DFT results

rhombohedral CrFeO3 (R-3), nickel at the chromium position, 1-in-8 replacement
functional: PBEsol
net spin moment of the cell: 18 μB
largest spin moment on one atom: 3.720 μB

HfSn3O8 (Cmmm), Bi substituting for Sn (site 1 of 2), 1 in 6
functional: PBE
remark: doubtful
net spin moment of the cell: 0.250 μB
largest spin moment on one atom: 0.049 μB

monoclinic In2Al3AsSb4 (Cm), neutral antisite antimony on the aluminum sublattice (site 2 of 3), 30-atom simulation cell
functional: PBE
remark: doubtful
net spin moment of the cell: 0.220 μB
largest spin moment on one atom: 0.017 μB

rhombohedral ordered Sc0.5In0.5N (R-3m), neutral nitrogen-site vacancy, 28-atom simulation cell
functional: PBEsol
remark: doubtful
net spin moment of the cell: 0.243 μB
largest spin moment on one atom: 0.010 μB

cubic cobalt aluminum oxide (Fd-3m), neutral oxygen-site vacancy, 56-atom simulation cell
functional: r²SCAN
net spin moment of the cell: 0.000 μB
largest spin moment on one atom: 2.434 μB

chalcopyrite MgSnAs2, neutral arsenic-site vacancy, 32-atom simulation cell
functional: PBEsol
remark: doubtful: the moment doesn't fit the electron count, so bands are partly filled on this k-mesh
net spin moment of the cell: 0.749 μB
largest spin moment on one atom: 0.086 μB

MnIn2O4 (Fd-3m), neutral Mn-on-In antisite, 28-atom cell
functional: PBEsol
remark: doubtful: the moment doesn't fit the electron count, so bands are partly filled on this k-mesh
net spin moment of the cell: 3.888 μB
largest spin moment on one atom: 4.383 μB

tetragonal Li6O2ClBr (P4/mmm), manganese at the lithium position (site 2 of 3), 1-in-18 replacement
functional: PBEsol
net spin moment of the cell: 4 μB
largest spin moment on one atom: 2.924 μB

Mg3La3TlGa2 (P3), neutral La-on-Mg antisite, 27-atom cell
functional: PBEsol0
remark: doubtful
net spin moment of the cell: 1 μB

Zn4SSe2Te (Pmm2), As substituting for Te, 1 in 4
functional: PBE
remark: doubtful
net spin moment of the cell: 0.081 μB
largest spin moment on one atom: 0.011 μB

trigonal Ga3PAsSb (P3m1), tin at the antimony position, 1-in-4 replacement
functional: PBE
remark: doubtful: the moment doesn't fit the electron count, so bands are partly filled on this k-mesh
net spin moment of the cell: 0.657 μB
largest spin moment on one atom: 0.118 μB

tetragonal ordered MgS0.5Se0.5 (I-4m2), nitrogen at the sulfur position, 1-in-8 replacement
functional: PBE
remark: doubtful
net spin moment of the cell: 0.257 μB
largest spin moment on one atom: 0.092 μB